DFT results

| crystal | system | method | remark | result |
|---|---|---|---|---|
| HfSiO$_{4}$ (amorphous) | reaction Si-O + H2O → Si-OH + H-O of one molecule with one Si-O bond, single typical site: bond length 1.62 Å, Si under attack with 4 O neighbors, departing O with 2 Si neighbors and a bond angle of 140° | transition-state theory on r2SCAN+rVV10 | not checked against measurements; a learned potential made the glass; other bonds change too; may be several orders of magnitude too high; the search is unsure in glasses with a metal; the highest of 2 saddles; rough, as the saddle's unstable mode wasn't resolved; no tunnelling or back reaction | log10 per-bond rate (s⁻¹, equilibrated with 1 bar of gas, 25 °C) -34.3 |
| hydrogenated amorphous silicon, with 10% H (modelled as H12Si108) | reaction Si-Si + H2 → Si-H + H-Si of one molecule with one Si-Si bond, at one 2.36 Å bond picked as typical, with the attacked Si bonded to 4 Si, and the leaving Si to 4 Si at angles of 88°, 102° and 111° to the bond | transition-state theory on r2SCAN+rVV10 | not checked against measurements; a learned potential made the glass; other bonds change too; some cells of the glass have a lower form; no tunnelling or back reaction | log10 per-bond rate (s⁻¹, equilibrated with 1 bar of gas, 400 °C) -7.9; log10 per-bond rate (s⁻¹, equilibrated with 1 bar of gas, 900 °C) -1.5 |